First-principles data

We ran RPBE ΔSCF on r²SCAN+rVV10 geometries on an N atom (bonded to 2 C) of gaseous pyridine (isolated gas-phase molecule) and found that its N 1s CEBE (vs. vacuum, calibrated to one measured line) is 404.48 eV and its N 1s XPS peak shift in binding energy, referenced to N with 3 bonded H neighbours in NH3 vapour is -1.04 eV.

When an N atom (bonded to 4 Mo of the surface) of reacted NF3 (split into N (on Mo) and 3 × F (on Mo)) on pristine Mo(110) (areal coverage of 0.89 per square nanometer) is calculated with RPBE ΔSCF on r²SCAN+rVV10 geometries (remark: its lab check passed, but had no case like this; other products may be lower), the N 1s binding energy (referenced to the Fermi level, calibrated to one measured line) is 396.69 eV.

We ran RPBE ΔSCF on r²SCAN+rVV10 geometries on an N atom (bonded to 3 F, and to Ir of the surface) of intact adsorbed NF3 on Ir(111), with a quarter layer of O in fcc hollows (2×2) (coverage 0.98 per nm²) (remark: its lab check passed, but had no case like this; at best metastable, as a reacted form is lower) and found that its N 1s binding energy (referenced to the Fermi level, calibrated to one measured line) is 404.93 eV.

When an N atom (bonded to 2 C and Hf, and to W of the surface; one of 3 alike) of intact adsorbed Hf(NMe2)4 on bare W(110) (coverage 0.88 per nm²) is calculated with RPBE ΔSCF on r²SCAN+rVV10 geometries (remark: its lab check passed, but had no case like this; at best metastable, as a reacted form is lower), the N 1s binding energy (referenced to the Fermi level, calibrated to one measured line) is 398.74 eV.